Crystal  Symmetry  System  Functional  Remark  Instantaneous local magnetic moment along one axis from DMFT on the frontier bands [μ_B]
CrTiO4  I41md  bands: r2scan, kelvin: 600  r2SCAN+DMFT on the frontier bands at 600 K  -  1.99
KCrS2  R-3m  -  r2SCAN+DMFT on the frontier bands at 600 K  -  2.99
Mg4VO5  R-3m  bands: r2scan, kelvin: 600  r2SCAN+DMFT on the frontier bands at 600 K  -  2.97
Ga4VO8  C2/m  u: 3.7, j: 0.46, bands: r2scan, kelvin: 600  r2SCAN+DMFT on the frontier bands at 600 K with U = 3.7 eV and J = 0.46 eV  -  1
Dy2Mo2O7  Fd-3m  u: 3.1, j: 0.32, bands: r2scan, kelvin: 600  r2SCAN+DMFT on the frontier bands at 600 K with U = 3.1 eV and J = 0.32 eV  4f moments left out  1.97
MgMo2O4  Fd-3m  bands: r2scan, kelvin: 600  r2SCAN+DMFT on the frontier bands at 600 K  -  2.92
ZrVO4  P2/c  -  r2SCAN+DMFT on the frontier bands at 600 K  -  1
hollandite-type RbCr4O8  -  -  r2SCAN+DMFT on the frontier bands at 600 K  -  2.25
Al2VO5  Cmcm  -  r2SCAN+DMFT on the frontier bands at 600 K  -  1
Li2RhO3  C2/m  bands: r2scan, kelvin: 600  r2SCAN+DMFT on the frontier bands at 600 K  -  1
BaV3O8  P21/m  -  r2SCAN+DMFT on the frontier bands at 600 K  -  1